Ge3Si2 [I41/amd], (001) surface, 20.9 Å film, hydrogen-capped
functional: DFT (PBEsol)
electron affinity: 3.96 eV

tetragonal ordered Ba0.5Sr0.5WO4 [#119], (100) surface plane, 11.8-Å-thick slab
functional: HSE06 hybrid DFT
electron affinity: 2.23 eV

monoclinic ScTaS4 [#10], nanosheet, layer count 2
functional: HSE06+D3
electron affinity: 5.85 eV

HfZrS3Se [C2/m], sheet, 5 layers
functional: r2SCAN+rVV10
electron affinity: 5.32 eV

monoclinic HgPb2Br4 [#12], (110) surface plane, 12.7-Å-thick slab
functional: r2SCAN meta-GGA
electron affinity: 3.80 eV

tetragonal RbK2NbO4 [#121], (100) surface plane, 11.8-Å-thick slab
functional: HISS
electron affinity: 1.43 eV

NiBi2F8, sheet
functional: r2SCAN meta-GGA
electron affinity: 5.03 eV

cubic Rb3RhH6 [#225], (110) surface plane, 9.1-Å-thick slab
functional: r2SCAN meta-GGA
electron affinity: 1.49 eV

BeCN2 [I-4m2], (100) surface, 8.9 Å film
functional: DFT-LDA
electron affinity: 2.26 eV

rhombohedral Pb2Cd2SnSe5 [#166], (100) surface plane, 10.7-Å-thick slab
functional: LAK
electron affinity: 3.99 eV

Cs3TaO4 [I-42m], (100) surface, 6.1 Å film
functional: r2SCAN+D3(BJ)-ATM
electron affinity: 0.50 eV

tetragonal AgCd2AlSe4 [#121], (100) surface plane, 15.0-Å-thick slab
functional: r2SCAN meta-GGA
electron affinity: 4.95 eV

monoclinic RbAgHgSe2 [#12], (010) surface plane, 4.4-Å-thick slab
functional: r2SCAN meta-GGA
electron affinity: 2.77 eV

orthorhombic BeHgZnTe3 [#44], (010) surface plane, 8.5-Å-thick slab
functional: DFT (PBEsol)
electron affinity: 3.66 eV

BaAu2SiSe4 [I222], (001) surface, 4.1 Å film
functional: DFT (PBEsol)
electron affinity: 3.44 eV

trigonal ordered Mg0.25Zn0.75Te [#156], (11-20) surface plane, 4.3-Å-thick slab
functional: DFT (PBEsol)
electron affinity: 2.95 eV